DFT results

## Br (I4/mmm)
vdW-DF3-opt1 results
N(E) within ~0.2 eV of E_F: 0.424 states/eV per atom
⟨v_F⟩: 12.87 10⁵ m/s

## InS (P6₃/mmc), at 4 GPa
GLLB-SC results
CBM effective mass: 0.18 m0
measured: InS (orthorhombic, Pnnm) at ambient pressure: electron mass 0.4 m_e